DFT results

An O atom (bonded to C; one of 5 alike) of intact adsorbed Mo(CO)6 on HfO2 (amorphous, 6.7 surface F per nm²) (coverage 0.84 per nm²) was studied in r²SCAN+rVV10 (remark: one small patch, and a learned potential made the glass; the surface is metastable, as it has a lower form), where its interatomic distance between bonded O and C atoms equals 1.14 Å and its height along the surface normal, measured from the adsorbate-free slab's topmost heavy atom equals 3.7 Å.